Calculated properties

DFT-r2SCAN run on In4P3Sb (Amm2, No. 38) finished: volume = 28.0 Å³ per atom
SevenNet-0 (machine-learned potential) run on V6CoPd (Pm-3, No. 200) finished: volume = 13.3 Å³ per atom
MACE-MPA-0 (machine-learned potential) run on Rb2HOCl (P21/m, No. 11) finished: volume = 25.5 Å³ per atom
DFT-HSE06 run on Co3Al (Fm-3m, No. 225) finished: volume = 11.9 Å³ per atom